When In4SbP3 in P-43m, #215 is calculated with mBJ, the conduction-band effective mass is 0.09 m0. When CdZn2Se2Te in Cmc21, #36 is calculated with r²SCAN+D4, the static k value is 10.0. We ran DFT-HSE06 on CuPdLa2 in P4/mmm, #123 and found that its bulk elastic modulus is 60 GPa. We ran DFT-r2SCAN on AlPt2Sc3 in Immm, #71 and found that its electronic density of states near the Fermi level (within about 0.4 eV) is 0.577 states/eV per atom. We ran DFT-HSE06 on FePt2Ni in P4/mmm (-0.5% biaxial strain in the (001) plane) (remark: without LO-TO splitting) and found that its ω_max(Γ) is 246 cm^-1. When MgRhPdGa in F-43m is calculated with optB88-vdW, the volume per atom is 14.9 Å3/atom. We ran SevenNet-0 (machine-learned potential) on RhLaSi in P4/nmm, #129 (remark: without LO-TO splitting) and found that its ω_max(Γ) is 299 cm^-1. When SnCd4S4Te in R3m, #160 is calculated with DFT-PBEsol, the bulk elastic modulus is 72 GPa. When MgAl2O4 in Cmcm (+0.5% uniaxial strain along [001]) is calculated with r²SCANh, the calculated E_g (direct) is 7.048 eV. When Mg5InZn in P4/mmm is calculated with SevenNet-0 (machine-learned potential), the formation energy is -0.02 eV/atom. We ran DFT-r2SCAN on NaTl-type AlLi (+1.5% (110) biaxial strain) and found that its volume per atom is 16.4 Å3/atom. When GaAgSc in P-6m2, #187 is calculated with DFT-PBEsol, the θ_D from the mean sound velocity is 345.8 K.